First-principles data

Compound	Symmetry	Functional	Mean density of states in a window of roughly ±0.4 eV centred on EF [states/eV per atom]
CaLaAl2Si2	P-3m1	DFT-r2SCAN	0.401
Ti8Al	I4/mmm	SOGGA	1.366